FeScO3 (space group Pnma) | r²SCAN + spin-orbit coupling | orbital moment of Fe for c-axis magnetisation 0.016 μ_B | orbital magnetic moment of iron with spins along the a axis 0.016 μ_B
Mn-Ir-Cu-Ga compound MnIrCuGa (space group F-43m) | r²SCAN + spin-orbit coupling | orbital magnetic moment of manganese with spins along [1 −1 1] 0.033 μ_B | orbital magnetic moment of iridium with spins along [1 −1 1] -0.016 μ_B | orbital magnetic moment of gallium with spins along [1 −1 1] 0.000 μ_B | orbital magnetic moment of manganese with spins along [110] 0.048 μ_B | orbital magnetic moment of gallium with spins along [110] -0.008 μ_B
o-LuFeO3 | r²SCAN + spin-orbit coupling | orbital moment of Fe for c-axis magnetisation 0.017 μ_B | orbital magnetic moment of iron with spins along the a axis 0.016 μ_B
LiFeP (space group P4/nmm) | r²SCAN + spin-orbit coupling | orbital moment of Fe for c-axis magnetisation 0.042 μ_B | orbital magnetic moment of iron with spins along [110] 0.049 μ_B
Sc-Fe-Sn compound ScFe6Sn6 (space group P6/mmm) | r²SCAN + spin-orbit coupling | orbital moment of Fe for c-axis magnetisation 0.075 μ_B | orbital magnetic moment of iron with spins along the a axis 0.074 μ_B
PbGd2F8 (space group C2/m) | r²SCAN + spin-orbit coupling | orbital moment μ_L of Gd for spins parallel to [−0.11 0 1] 0.014 μ_B | m_orb(Gd) for M ∥ b 0.014 μ_B
HfCo4As2 (hafnium cobalt arsenide) (space group P42/mnm) | r²SCAN + spin-orbit coupling | orbital magnetic moment of cobalt with spins along [1 −1 0] 0.073 μ_B
GdLu3S6 (gadolinium lutetium sulfide) (space group P21/m) | r²SCAN + spin-orbit coupling | m_orb(Gd) for M ∥ b 0.017 μ_B | orbital moment μ_L of Gd for spins parallel to [0.11 0 1] 0.016 μ_B
Fe5Ga2Si (iron gallium silicide) (space group I4/mmm) | r²SCAN + spin-orbit coupling | orbital moment of Si for c-axis magnetisation -0.003 μ_B | orbital magnetic moment of silicon with spins along the a axis -0.003 μ_B
MnCoP2 (manganese cobalt phosphide) (space group Pmc21) | r²SCAN + spin-orbit coupling | orbital magnetic moment of manganese with spins along the a axis 0.022 μ_B | orbital magnetic moment of cobalt with spins along the a axis 0.014 μ_B | m_orb(Mn) for M ∥ b 0.018 μ_B | m_orb(Co) for M ∥ b 0.012 μ_B
antiperovskite Mn3SnN | r²SCAN + spin-orbit coupling | orbital magnetic moment of manganese with spins along [111] 0.019 μ_B | orbital magnetic moment of manganese with spins along [1 −1 0] 0.013 μ_B
Fe-Pt-Cu compound FePtCu (space group P21/m) | r²SCAN + spin-orbit coupling | orbital moment μ_L of Fe for spins parallel to [1 0 −0.44] 0.061 μ_B | orbital moment μ_L of Pt for spins parallel to [1 0 −0.44] 0.069 μ_B | orbital moment μ_L of Cu for spins parallel to [1 0 −0.44] 0.001 μ_B | m_orb(Fe) for M ∥ b 0.068 μ_B | m_orb(Pt) for M ∥ b 0.079 μ_B | m_orb(Cu) for M ∥ b -0.003 μ_B